r2SCAN with HSE06 band edges gives the Sn(V) defect in monoclinic SrSnV2O8 [C2/c, #15] a (0/-1) thermodynamic transition level above the valence band edge of 1.77 eV and a (0/-1) thermodynamic transition level below the conduction band edge of 3.08 eV. DFT-r2SCAN predicts that the tetragonal Sc4BBi2 (103) surface [I4/mmm, #139] (terminated by a half-occupied layer of Sc over Sc and Bi) has an outward displacement of the outermost Sc atoms relative to the slab centre of -0.20 Å. DFT-HSE06 gives the F(S) defect in triclinic CuZn3InS5 [P1, #1] (at (0.37, 0.2, 0.4), Wyckoff 1a) a (+1/0) thermodynamic transition level above the valence band edge of 2.14 eV and a (+1/0) thermodynamic transition level below the conduction band edge of 0.03 eV. r2SCAN with HSE06 band edges predicts that the H(i) defect in triclinic Sr2B5O9(OH)·H2O [P1, #1] has a (+1/-1) thermodynamic transition level above the valence band edge of 4.01 eV and a (+1/-1) thermodynamic transition level below the conduction band edge of 2.94 eV. DFT-r2SCAN gives the orthorhombic Fe5Al6 (100) surface [Immm, #71] (terminated by Fe5Al6 over Fe5Al6) a work function Φ of 4.47 eV. r2SCAN+rVV10 with HSE06 band edges predicts that the V(Mg) defect in tetragonal ordered Mg0.5Zn0.5Se [P-4m2, #115] (remark: further charges may be stable) has a ZPL energy for electron capture by the -1 charge state of 1.42 eV, a Franck–Condon shift for electron capture at charge -1 of 0.49 eV, a mean phonon energy ħω for electron capture at q = -1 of 22 meV, a Huang–Rhys factor (lower bound) for electron capture in the -1 charge state of 22.3, a classical energy barrier to non-radiative electron capture by the defect in charge state -1 of 0.45 eV and a photoluminescence peak energy for radiative recombination of a conduction-band electron with the defect in charge state -1 of 0.93 eV. DFT-HSE06 predicts that a substitutionally disordered alloy of Cu2Zn0.875Mg0.125SiS4 [Pmn2_1, #31] has a calculated energy gap of 2.69 eV. r2SCAN with HSE06 band edges gives the N(O) defect in tetragonal KNaNdTaO5 [P4/nmm, #129] (2c lattice site at (0.25, 0.25, 0.97) in reduced coordinates) an emission linewidth at room temperature for electron capture by the 0 charge state of 0.67 eV. r2SCAN+rVV10 predicts that the (001) surface of CsSmSiS4 [P212121] (ending in Cs over S) (remark: 4f levels left out) has a tensile surface stress τ averaged over in-plane directions of 0.1 N/m. DFT-HSE06 gives the Sn(Bi) defect in rhombohedral Bi2ZnZrO6 [R3, #146] (at (0, 0, 0.5), Wyckoff 3a) a (+1/-1) thermodynamic transition level above the valence band edge of 2.52 eV and a (+1/-1) thermodynamic transition level below the conduction band edge of 1.74 eV. r2SCAN+rVV10 with HSE06 band edges predicts that the V(In) defect in tetragonal ordered In0.5Al0.5Sb [P-4m2, #115] has a photoluminescence linewidth at room temperature for recombination of a valence-band hole with the defect in charge state -3 of 0.17 eV. r2SCAN with HSE06 band edges predicts that the B(Si) defect in tetragonal BeAl2SiN4 [I-42m, #121] has a ZPL energy for electron capture by the 0 charge state of 2.92 eV, a Franck–Condon shift for electron capture at charge 0 of 1.51 eV, a mean phonon energy ħω for electron capture at q = 0 of 60 meV, a Huang–Rhys factor (lower bound) for electron capture in the 0 charge state of 25.2, a classical energy barrier to non-radiative electron capture by the defect in charge state 0 of 0.33 eV and a photoluminescence peak energy for radiative recombination of a conduction-band electron with the defect in charge state 0 of 1.42 eV. DFT-HSE06 gives the monoclinic Sb3AsSe6 (10-1) surface [P2_1/m, #11] (terminated by Se over As, Se and Sb, from the bulk band edges) an EA of 4.60 eV. r2SCAN with HSE06 band edges gives the V(Sr) defect in NZP-type SrZr4(PO4)6 (remark: further charges may be stable) a ZPL energy for electron capture by the -1 charge state of 4.56 eV, a Franck–Condon shift for electron capture at charge -1 of 1.53 eV, a mean phonon energy ħω for electron capture at q = -1 of 80 meV, a Huang–Rhys factor (lower bound) for electron capture in the -1 charge state of 19.1, a classical energy barrier to non-radiative electron capture by the defect in charge state -1 of 1.49 eV and a photoluminescence peak energy for radiative recombination of a conduction-band electron with the defect in charge state -1 of 3.02 eV. r2SCAN+rVV10 with HSE06 band edges gives the As(Te) defect in rhombohedral InSiTe [R-3m, #166] (growth conditions giving the lowest defect formation energy) an energy of defect formation with the Fermi level at the gap centre of 0.48 eV. DFT-HSE06 predicts that the F(O) defect in orthorhombic ZnGaON [Pca2_1, #29] has a (+1/0) thermodynamic transition level above the valence band edge of 2.65 eV and a (+1/0) thermodynamic transition level below the conduction band edge of 0.03 eV.